{"formula": "TaO2I", "sg": "No. 63", "case": "2D sheet, 1L nanosheet", "xc": "HSE12s", "electron effective mass [electron masses]": 0.32}
{"formula": "YClBr2", "sg": "No. 12", "xc": "rVV10", "remark": "doubtful", "electron effective mass [electron masses]": 1.20}
{"formula": "Sn2SO3", "sg": "No. 166", "xc": "r²SCAN", "electron effective mass [electron masses]": 0.30}
{"formula": "Sc2In3GaN6", "sg": "No. 12", "xc": "WC", "electron effective mass [electron masses]": 0.21}
{"formula": "BaHfS3", "sg": "No. 167", "xc": "PBEsol", "electron effective mass [electron masses]": 0.30}
{"formula": "Ta2WMoO11", "sg": "R3m", "xc": "optB88-vdW", "electron effective mass [electron masses]": 0.70}
{"formula": "AcLaTl2Te3Se", "sg": "No. 6", "xc": "r²SCAN", "electron effective mass [electron masses]": 0.78}
{"formula": "ZrS2I2", "sg": "No. 12", "xc": "r2SCAN+D3(BJ)-ATM", "remark": "doubtful", "electron effective mass [electron masses]": 1.61}
{"formula": "ordered K0.25Na1.75O", "sg": "No. 156", "xc": "optB86b-vdW", "electron effective mass [electron masses]": 0.28}
{"formula": "SrS6", "sg": "No. 15", "xc": "PBEsol", "remark": "doubtful", "electron effective mass [electron masses]": 1.03}
{"formula": "NiO2", "sg": "No. 166", "case": "2D sheet, N = 2 layers", "xc": "LDA", "electron effective mass [electron masses]": 0.89}
{"formula": "BaCaZnN2", "sg": "I4mm", "xc": "r2SCAN+SOC", "remark": "doubtful", "electron effective mass [electron masses]": 0.59}
{"formula": "Ca2SnSiO6", "sg": "C2/m", "xc": "HSE06", "electron effective mass [electron masses]": 0.41}
{"formula": "CsTl2NbTe4", "sg": "I-42m", "xc": "HLE16", "remark": "doubtful", "electron effective mass [electron masses]": 1.77}
{"formula": "ordered Hf0.5Ti0.5NiSi", "sg": "No. 160", "xc": "HSE06", "electron effective mass [electron masses]": 0.57}
{"formula": "Be2CuGaS4", "sg": "No. 121", "xc": "LDA+U", "electron effective mass [electron masses]": 0.47}